Calculated properties

Crystal; Symmetry; System; Theory; Remark; Calculated minimum direct band gap [eV]; observed
In2AlGaO6; R3; -2% biaxial strain in the (0001) plane; HSE06@PBE; -; 3.978; -
Y3Sc2Al3N8; Cm; -; r²SCAN; -; 1.298; -
Ag4Bi4Se7S; R3m; -; r²SCAN; -; 1.085; -
Si2CO6; C2; +2% uniaxial strain along [010]; HSE06@PBE; -; 8.125; -
ordered Mg0.75Zn0.25O; P-6m2; -; HSE06@PBE; -; 4.476; -
Bi2ScAlO6; P4/mmm; -; PBEsol; -; 1.022; -
ordered In0.25Ga0.5Al0.25As; Pm; +0.8% uniaxial strain along [010]; PBEsol; -; 0.466; -
Pb2TiSnO6; P4mm; +1% uniaxial strain along [001]; PBEsol; -; 2.154; -
ordered Hf0.5Ti0.5O2; I-4m2; +1.6% biaxial strain in the (001) plane; r²SCAN; -; 2.845; -
ordered AgCl0.5Br0.5; P4/mmm; -; HSE06@PBE; doubtful: the step to a band edge, which was taken from another method's bands, may not hold here; 1.410; -
PbGeO2; Cmc21; -; SCAN; -; 1.990; -
cubic La2O3; Ia-3; +0.8% biaxial strain in the (111) plane; HSE06@PBE; -; 5.286; La2O3 (C-form, Ia-3): optical gap = 5.6 eV (film, onset of strong absorption, UV absorption edge)